{"compound": "CsSrF3", "space_group": "P4/mbm", "system": "neutral V_{F} (4-fold site), 40-atom cell, from the pure elements", "method": "BLYP", "remark": "doubtful: it includes the strain energy of another functional's geometry", "E_f [eV]": 7.26}
{"compound": "TiMo3Se8", "space_group": "Pmm2", "system": "neutral Ti_{Mo} (site 3 of 3), 48-atom cell, from the pure elements", "method": "rVV10", "E_f [eV]": -0.56}
{"compound": "PtNi2Si3", "space_group": "R3m", "system": "neutral Si_{Pt}, 24-atom cell, from the pure elements", "method": "rev-vdW-DF2", "remark": "doubtful: it includes the strain energy of another functional's geometry", "E_f [eV]": 0.44}
{"compound": "Ti2IrRhNi2Al2", "space_group": "P-4m2", "system": "neutral V_{Al}, 32-atom cell, from the pure elements", "method": "DFT-HSE06", "remark": "doubtful: it includes the strain energy of another functional's geometry", "E_f [eV]": 3.22}
{"compound": "Ba6ZrS8", "space_group": "Fm-3m", "system": "neutral V_{Ba}, 30-atom cell, from the pure elements", "method": "r²SCAN+D3(BJ)-ATM", "E_f [eV]": 7.89}
{"compound": "Ni31Si12", "space_group": "P321", "system": "neutral V_{Si} (site 5 of 5), 43-atom cell, Si-rich", "method": "AM05", "remark": "doubtful: it includes the strain energy of another functional's geometry", "E_f [eV]": 3.12}
{"compound": "In2PSb", "space_group": "P1", "system": "neutral P_{Sb} (site 2 of 2), 36-atom cell, from the pure elements", "method": "r²SCAN+SOC", "remark": "doubtful: it includes the strain energy of another functional's geometry", "E_f [eV]": -0.08}
{"compound": "Ti3CoAl8", "space_group": "P2/m", "system": "neutral V_{Al} (site 4 of 5), 24-atom cell, from the pure elements", "method": "DFT (LDA)", "remark": "doubtful: it includes the strain energy of another functional's geometry", "E_f [eV]": 2.80}
{"compound": "PtPdAuBi", "space_group": "F-43m", "system": "neutral V_{Bi}, 32-atom cell, from the pure elements", "method": "DFT-PBEsol", "remark": "doubtful", "E_f [eV]": 1.36}
{"compound": "La4Pt", "space_group": "I4/m", "system": "neutral La vacancy, 25-atom cell, Pt-rich", "method": "DFT-r2SCAN", "E_f [eV]": 0.30}
{"compound": "BaLa2Pt", "space_group": "R-3m", "system": "neutral H_{i}, 28-atom cell, from the pure elements", "method": "DFT-r2SCAN", "E_f [eV]": -0.95}
{"compound": "CaIn2TiO6", "space_group": "R3", "system": "neutral Ca_{i}, 40-atom cell, from the pure elements", "method": "N12", "remark": "doubtful: it includes the strain energy of another functional's geometry", "E_f [eV]": 0.88}
{"compound": "CaLa2Zn3", "space_group": "P4/mmm", "system": "neutral Zn vacancy (next to 8 La), 24-atom cell, from the pure elements", "method": "PET-OMat-S (machine-learned potential)", "E_f [eV]": 1.17}
{"compound": "Co2PtNi", "space_group": "P4/mmm", "system": "neutral Co_{Pt}, 32-atom cell, from the pure elements", "method": "DFT-r2SCAN", "E_f [eV]": 0.61}
{"compound": "Zr8CN7", "space_group": "P4/mmm", "system": "neutral V_{N} (site 2 of 4), 32-atom cell, from the pure elements", "method": "rMS-RPBEl", "remark": "doubtful: it includes the strain energy of another functional's geometry", "E_f [eV]": 3.04}
{"compound": "Ag12InAl3", "space_group": "P4/mmm", "system": "neutral Ag vacancy (site 1 of 5), 32-atom cell, from the pure elements", "method": "r²SCAN+D4+SOC", "remark": "doubtful: it includes the strain energy of another functional's geometry", "E_f [eV]": 0.65}